{"formula": "ZnAl2SiN4", "sg": "I-42m", "case": "temperature: 300, grain: 20", "xc": "r²SCAN", "maximum directional lattice thermal conductivity at 300 K from the Boltzmann transport equation with r2SCAN [W/(m K)]": 72.42, "r2SCAN-BTE orientationally averaged lattice thermal conductivity at 300 K in the isotopically pure limit [W/(m K)]": 74.26, "relative weight of four-phonon processes in the scattering of heat-conducting phonons at 300 K (r2SCAN Boltzmann transport) [%]": 2.3, "Λ50 at 300 K (phonon BTE, r2SCAN) [nm]": 350.0, "aa component of the lattice thermal conductivity tensor at 300 K (BTE with r2SCAN force constants) [W/(m K)]": 69.64, "phonon thermal conductivity along b at 300 K from r²SCAN Boltzmann transport calculations [W/(m K)]": 69.64}
{"formula": "Hf₄CN₃", "sg": "I4/mmm", "xc": "r²SCAN", "bulk modulus [GPa]": 272}
{"formula": "(011̄2)-oriented TiV₂C₃ surface", "sg": "P3̄m1", "xc": "r²SCAN", "surface energy [J m⁻²]": 1.48}
{"formula": "CuB₃SeS₃", "sg": "C2/m", "xc": "r²SCAN", "elastic shear modulus [GPa]": 59, "elastic modulus (E) [GPa]": 143}
{"formula": "CuMg₂O₃", "sg": "Immm", "xc": "r2SCAN+U", "ρ [g/cm^3]": 4.74, "formation energy ΔEcp relative to the most competing phases [meV atom⁻¹]": 66}
{"formula": "Sb₃O₃(BO₃)", "sg": "P2₁", "xc": "HSE", "calculated energy band gap [eV]": 3.74}
{"formula": "ordered NaIn₀.₅Al₀.₅Ge₂", "sg": "Cc", "xc": "r2SCAN+rVV10", "bulk modulus [GPa]": 53}
{"formula": "BeB2CN4", "sg": "I-42m", "xc": "r²SCAN", "calculated lowest direct bandgap [eV]": 4.76}